Simulation summary

BaSrInGaO<sub>5</sub> [Cm] was studied in PBEsol+D3(BJ) (remark: doubtful: it includes the strain energy of another functional's geometry), where its enthalpy of formation equals -2.43 eV per atom.
Within HSE06, Rb<sub>2</sub>Li<sub>4</sub>Ac<sub>2</sub>BiSb<sub>3</sub> [Cm] is found to have an enthalpy of formation of -0.91 eV per atom.
Within LDA, Mg<sub>3</sub>ZnAl intermetallic [C2/m] (remark: doubtful: it includes the strain energy of another functional's geometry) is found to have an enthalpy of formation of 0.04 eV per atom.
NbW3Ni4Ge4 [Pm] was studied in HSE06, where its enthalpy of formation equals -0.19 eV per atom.
La2AuP2O [C2/m] was studied in r2SCAN+D3(BJ), where its enthalpy of formation equals -1.98 eV per atom.
A sheet of SbGaTe3 [P21/m] (1 layer) was studied in SCAN+rVV10 (remark: doubtful: it includes the strain energy of another functional's geometry), where its enthalpy of formation equals -0.10 eV per atom.
Within r²SCAN, Cu<sub>2</sub>NiAlTe<sub>4</sub> (copper nickel aluminum telluride) [I-42m] is found to have an enthalpy of formation of -0.23 eV per atom.
PtAgCu5Al [R3m] was studied in PET-OMat-S (machine-learned potential), where its enthalpy of formation equals -0.08 eV per atom.
K<sub>2</sub>Cd<sub>2</sub>SSe<sub>2</sub> [C2/m] was studied in LDA (remark: doubtful: it includes the strain energy of another functional's geometry), where its enthalpy of formation equals -0.88 eV per atom.
Within HSE06, W<sub>2</sub>Ru<sub>2</sub>CuNi<sub>3</sub> intermetallic [Fmmm] is found to have an enthalpy of formation of 0.14 eV per atom.
Cr<sub>2</sub>WMoN<sub>4</sub> (chromium tungsten molybdenum nitride) [P-6m2] was studied in SevenNet-0 (machine-learned potential), where its enthalpy of formation equals -0.46 eV per atom.
RbAuO [I4/mmm] was studied in PBEsol, where its enthalpy of formation equals -0.83 eV per atom.
Within SOGGA, MgRuO<sub>4</sub> (magnesium ruthenium oxide) [P2/c] (remark: doubtful: it includes the strain energy of another functional's geometry) is found to have an enthalpy of formation of -1.48 eV per atom.
BaSr [P-3m1] was studied in MS0 (remark: doubtful: it includes the strain energy of another functional's geometry), where its enthalpy of formation equals 0.03 eV per atom.
Sr2Ni2Pd4Sn [C2] was studied in PBEsol, where its enthalpy of formation equals -0.36 eV per atom.
La<sub>3</sub>Li<sub>3</sub>Bi<sub>4</sub> intermetallic [I-43d] was studied in r²SCAN, where its enthalpy of formation equals -0.90 eV per atom.
Within r²SCAN, Ti<sub>2</sub>VS<sub>3</sub> (titanium vanadium sulfide) [P6<sub>3</sub>22] is found to have an enthalpy of formation of -1.40 eV per atom.
Within r²SCAN, Cs<sub>2</sub>AuH<sub>5</sub> (cesium gold hydride) [I4mm] is found to have an enthalpy of formation of -0.22 eV per atom.
Ga4AlBN4Sb2 [Cm] was studied in r²SCAN, where its enthalpy of formation equals -0.11 eV per atom.
Within MACE-MPA-0 (machine-learned potential), Ca2LaZn2Ga2 [R-3m] is found to have an enthalpy of formation of -0.42 eV per atom.
ScAlO<sub>3</sub> perovskite [Pnma] was studied in mBEEF (remark: doubtful: it includes the strain energy of another functional's geometry), where its enthalpy of formation equals -3.56 eV per atom.
Within PET-OMat-S (machine-learned potential), Ba<sub>2</sub>CdAs<sub>2</sub> (barium cadmium arsenide) [Ibam] is found to have an enthalpy of formation of -0.89 eV per atom.
Within r²SCAN, Ba3SrPo4 [Pm-3m] is found to have an enthalpy of formation of -1.84 eV per atom.
Within MACE-MPA-0 (machine-learned potential), RuRh<sub>2</sub>Pt<sub>6</sub> intermetallic [C2/m] is found to have an enthalpy of formation of -0.01 eV per atom.